1. lithium copper oxide Li5CuO4 in No. 12, (100) surface plane, 4.5-Å-thick slab: HSEsol E_vac − E_CBM 3.9 eV